WMoSe$_4$, two-dimensional crystal by DFT-PBEsol -> calculated smallest direct gap 1.553 eV
Mg$_2$InGa$_3$O$_8$ in #166, -1.6% biaxial strain in the (0001) plane by DFT-r2SCAN (remark: doubtful) -> hole mass (harmonic mean over directions) 1.507 m_e
CaAl$_2$HfO$_6$ in #155 by MACE-MPA-0+D3(BJ) (machine-learned potential) (remark: without LO-TO splitting) -> highest zone-center phonon frequency 801 cm⁻¹
GeSi$_5$N$_8$ in #82, +1.6% biaxial strain in the (001) plane, other dimensions held by GFN1-xTB (tight binding) -> mean electron effective mass 0.89 electron masses